Zn2TaN3 (space group Cmc21), gap: HSE06, wavelength: 589, thickness: 500 by DFT-r2SCAN => calculated Kane energy parameter of the lowest vertical band-to-band transition 0.38 eV
beta-tellurium trioxide by DFT-r2SCAN => calculated Kane energy parameter of the lowest vertical band-to-band transition 0.00 eV
Mg2HgTe3 (space group Cc) by DFT-r2SCAN => calculated Kane energy parameter of the lowest vertical band-to-band transition 6.64 eV
chalcopyrite In0.5Ga0.5P, gap: HSE06, wavelength: 775, thickness: 500 by DFT-r2SCAN => calculated Kane energy parameter of the lowest vertical band-to-band transition 14.85 eV
Te4O9 (space group R-3) by r2SCAN+rVV10 => calculated Kane energy parameter of the lowest vertical band-to-band transition 0.02 eV, calculated blueshift of the optical absorption onset from the electronic band gap 0.18 eV
HfVO4 (space group C2/m) by r2SCAN+U => calculated Kane energy parameter of the lowest vertical band-to-band transition 0.01 eV, calculated blueshift of the optical absorption onset from the electronic band gap 0.11 eV, birefringence (λ = 589 nm) 0.343, optical constant n at 589 nm 2.22
chalcopyrite GaSb0.5As0.5, gap: HSE06, wavelength: 589, thickness: 500 by DFT-r2SCAN => calculated Kane energy parameter of the lowest vertical band-to-band transition 6.09 eV
sphalerite zinc selenide by r2SCAN+rVV10 => calculated Kane energy parameter of the lowest vertical band-to-band transition 13.21 eV
YAgW2O8 (space group C2/m) by DFT-r2SCAN => calculated Kane energy parameter of the lowest vertical band-to-band transition 0.02 eV
In2V2O7 (space group C2/m), gap: HSE06, wavelength: 589, thickness: 500 by r2SCAN+U => calculated Kane energy parameter of the lowest vertical band-to-band transition 0.46 eV
KLaW2O8 (potassium lanthanum tungstate) (space group C2/m) by DFT-r2SCAN => calculated Kane energy parameter of the lowest vertical band-to-band transition 0.04 eV
CsMgH3 (space group R-3m) by DFT-r2SCAN => calculated Kane energy parameter of the lowest vertical band-to-band transition 0.00 eV
Mn3Nb6O11 (space group P-3m1), gap: HSE06, wavelength: 589, thickness: 500 by r2SCAN+U => calculated Kane energy parameter of the lowest vertical band-to-band transition 0.00 eV
CsTeSe3 (space group P21/c) by DFT-r2SCAN => calculated Kane energy parameter of the lowest vertical band-to-band transition 0.42 eV
Cd4BeTe5 (space group I-4), gap: HSE06, wavelength: 589, thickness: 30 by DFT-r2SCAN => calculated Kane energy parameter of the lowest vertical band-to-band transition 12.49 eV
La2Zr2O5Se2 (space group I4/mmm) by DFT-r2SCAN => calculated Kane energy parameter of the lowest vertical band-to-band transition 0.04 eV